DFT results

Q: What does r²SCAN with spin–orbit coupling give for WFePd6 [P4/mmm]?
A: The orbital magnetic moment of iron with spins along the b axis is 0.068 μ_B, the m_orb(W) for M ∥ c is -0.012 μ_B and the m_orb(Fe) for M ∥ c is 0.039 μ_B.

Q: What does r²SCAN with HSE06 band edges give for La_Ba in Ba4SrO5 [I4/m] (under the most favorable growth conditions for the defect) (remark: further charges may be stable)?
A: The formation energy ΔEf with the Fermi level at the center of the bandgap is -1.61 eV.